Calculated properties

| Formula | Case | Functional | Remark | Result |
|---|---|---|---|---|
| Cl-terminated Ge(100)-(2×1), one Cl per dimer atom | etch step Cl2(g) → Cl (on its neighbour Ge) + Cl (on the site's own Ge), with the surface's Ge-Ge (the named bond) parted (the first reaction of Cl2 near the Ge-Ge back bond of (*Ge)2GeCl2; once the site has reacted with 1 Cl2), 1.28 nm² slab cell | RPBE//r2SCAN+rVV10 | not checked against measurements; includes the strain of a crowded layer | E_ads of the reactant prior to reaction (more negative = stronger binding) 0.17 eV; reaction energy from the separated reactants to the product -1.13 eV |
| fluorinated m-ZrO2(-111), F areal density 18.0 × 10¹⁴ cm⁻² | ligand transfer F* + SiHCl(CH3)2 → Cl* + SiHF(CH3)2, which hands Cl to a top Zr atom (originally bonded to 5 F and 3 O), 1.33 nm² slab cell | RPBE//r2SCAN+rVV10 | not checked against measurements; the starting site has a lower form; the surface is metastable, as it has a lower form | E_ads of the reactant prior to reaction (more negative = stronger binding) 0.42 eV; reaction energy before product desorption, relative to the separated reactants 1.82 eV |
| F/SiO2(0001) (α-quartz, F coverage 9.7 nm⁻²) | etch step (*O)2SiF2 + CHF3(g) → (*O)SiF3 + *OCHF2 (CHF3 breaking the Si-O back bond), A_cell = 1.44 nm² | HSE06-D3(BJ)//r2SCAN+rVV10 with a CCSD(T) cluster correction | not checked against measurements | E_ads = E(surface + reactant) − E(surface) − E(reactant) -0.16 eV; reaction energy from separated reactants to product 1.33 eV |
| β-Si3N4(0001) with 6.0 NH2 and 6.0 NH per nm² | reaction N-H* + Ti(OiPr)4 → N-Ti(OiPr)3* + iPrOH (first ligand exchange), 1.50 nm² cell | r2SCAN+rVV10 | not checked against measurements | adsorption energy before reaction, E(adsorbed) − E(separated) -1.07 eV; reaction energy ΔE, separated reactants → separated products 0.05 eV; best-site reaction energy including product desorption, from separated reactants to separated products (best of the sites found) -0.07 eV; reaction energy ΔE, separated reactants → adsorbed products (before desorption) -0.53 eV; energy needed to release the adsorbed product into the gas phase 0.58 eV |
| Si(100)-(2×1):H (one H per dimer atom) | reaction Si-H* + SiHCl3 → Si-Cl* + SiH2Cl2 (ligand's swap with surface hydrogen), A_cell = 1.18 nm² | HSE06-D3(BJ)//r2SCAN+rVV10 | not checked against measurements | E(pre-reaction complex) − E(surface) − E(gas-phase reactant) -0.47 eV; overall reaction energy ΔE (isolated reactants → isolated products) -0.04 eV; ΔE (separated reactants → adsorbed products, before desorption) -0.40 eV; energy change on desorption of the product molecule (adsorbed → gas) 0.35 eV |
| H-covered Si0.5Ge0.5(001)-2×1, strained to the lattice of Si (−2.0%) | reaction GeH4(g) + H* → GeH3* + H2(g) (exchange with a surface group; the molecule's Ge atom gives one of its own H atoms to the leaving group, and takes the surface's) at a surface Si atom, 2.36 nm² cell | RPBE//r2SCAN+rVV10 | not checked against measurements; one random arrangement of the alloy | adsorption energy before reaction, E(adsorbed) − E(separated) 0.18 eV; reaction energy ΔE, separated reactants → separated products -0.10 eV; reaction energy ΔE, separated reactants → adsorbed products (before desorption) 0.00 eV; energy needed to release the adsorbed product into the gas phase -0.10 eV |
| clean In2O3(111) surface of the bixbyite phase | ligand transfer O* + Htfac → O-H* + tfac* (tfac = trifluoroacetylacetonate), which hands tfac to a top In atom (originally bonded to 5 O), 1.78 nm² slab cell | rev-vdW-DF2//r2SCAN+rVV10 | not checked against measurements | E_ads of the reactant prior to reaction (more negative = stronger binding) -0.96 eV; reaction energy from the separated reactants to the product -1.06 eV; reaction energy (from the separated reactants to the product, in the surface's lowest form found) -1.60 eV |
| InP(100)-(2×2), ending in P dimers with one H each | etch step *PH + HBr(g) → Br (on 2 In) + *PH-H (HBr splitting its H-Br bond), 1.39 nm² slab cell | RPBE//r2SCAN+rVV10 | not checked against measurements | E_ads of the reactant prior to reaction (more negative = stronger binding) -0.01 eV; reaction energy from the separated reactants to the product -0.88 eV |
| H-covered GaN(000-1) | reaction GaH(g) + H* → GaH2* (insertion in a surface bond) at a surface N atom, H on three top atoms in four, 1.05 nm² cell | ωB97M-V//r2SCAN+rVV10 | not checked against measurements | adsorption energy before reaction, E(adsorbed) − E(separated) -1.44 eV; reaction energy relative to the separated reactants -1.50 eV |
| bare m-HfO2(001) surface | etch step SF6(g) → 2 F (each on 2 Hf) + SF4 (on 1 O) (SF6 breaking its S-F bond), 1.06 nm² slab cell | RPBE//r2SCAN+rVV10 | not checked against measurements; the surface is metastable, as it has a lower form | E_ads of the reactant prior to reaction (more negative = stronger binding) 0.40 eV; reaction energy from the separated reactants to the product -2.21 eV |
| hydroxyl-covered α-Al2O3(0001) surface bearing 15.3 bridging OH groups nm⁻² | reaction O-H* + SiMe2(NMe2)2 → O-SiMe2(NMe2)* + HNMe2 (first ligand exchange), in-plane supercell area 1.37 nm² | ωB97M-V//r2SCAN+rVV10 | not checked against measurements | adsorption energy before reaction, E(adsorbed) − E(separated) -0.90 eV; reaction energy ΔE, separated reactants → separated products -0.99 eV; reaction energy ΔE, separated reactants → adsorbed products (before desorption) -1.49 eV; energy needed to release the adsorbed product into the gas phase 0.50 eV |
| La2O3 (0001) (hexagonal, hydroxylated, 10.0 OH/nm²) | reaction O-H* + Hf(NEtMe)4 → O-Hf(NEtMe)3* + HNEtMe (first ligand exchange), in-plane supercell area 1.20 nm² | ωB97M-V//r2SCAN+rVV10 | not checked against measurements | adsorption energy before reaction, E(adsorbed) − E(separated) -2.07 eV; reaction energy ΔE, separated reactants → separated products -2.43 eV; best-site reaction energy including product desorption, from separated reactants to separated products (best of the sites found) -2.59 eV; reaction energy ΔE, separated reactants → adsorbed products (before desorption) -2.84 eV; energy needed to release the adsorbed product into the gas phase 0.41 eV |
| bare Al(111) | reaction Mo(CO)6 → Mo(CO)5* + CO* (dissociative adsorption), 1.10 nm² cell | r2SCAN+rVV10 | not checked against measurements | adsorption energy before reaction, E(adsorbed) − E(separated) -0.36 eV; reaction energy relative to the separated reactants -0.62 eV; E_rxn at the most stable site found (product vs. separated reactants) -0.69 eV |
| GaAs (001) (clean, c(4x4) alpha phase) | reaction CBr4(g) → CBr3* + Br* (dissociative adsorption; CBr3 goes to the As atom and Br to the Ga atom) at the two atoms of one dimer (bare Ga and bare As), site: central dimer of a block, cell area: 1.28 nm² | rev-vdW-DF2//r2SCAN+rVV10 | not checked against measurements | adsorption energy before reaction, E(adsorbed) − E(separated) -0.71 eV; reaction energy relative to the separated reactants -1.83 eV |
| bare IrO2(110) | etch step NF3(g) → F (on 1 Ir) + NF2 (on 1 Ir) (NF3 breaking its N-F bond), 1.20 nm² cell | r2SCAN+rVV10 | not checked against measurements | E_ads of the reactant prior to reaction (more negative = stronger binding) -1.40 eV |
| H-terminated Si(001)-(2×1) apart from the reaction site, with one subsurface Sn atom directly below the reaction site | reaction Si2H6(g) → SiH3* + SiH3* (dissociative adsorption) at the two atoms of one dimer (bare Si and bare Si), in-plane supercell area 2.36 nm² | HSE06-D3(BJ)//r2SCAN+rVV10 | not checked against measurements | adsorption energy before reaction, E(adsorbed) − E(separated) -0.68 eV; reaction energy relative to the separated reactants -2.80 eV |
| bare Cu(111) | etch step CH3Cl(g) → CH3 (on 3 Cu) + Cl (on 3 Cu) (CH3Cl breaking its C-Cl bond), 0.88 nm² cell | RPBE//r2SCAN+rVV10 | not checked against measurements | E_ads of the reactant prior to reaction (more negative = stronger binding) 0.26 eV; reaction energy from the separated reactants to the product -0.20 eV |
| bare anatase TiO2(101) | etch step CHF3(g) → CHF2 (on 1 O and 1 Ti) + F (on 1 Ti) (CHF3 breaking its C-F bond), 1.16 nm² cell | ωB97M-V//r2SCAN+rVV10 | not checked against measurements | E_ads of the reactant prior to reaction (more negative = stronger binding) -0.51 eV; reaction energy from the separated reactants to the product -1.30 eV |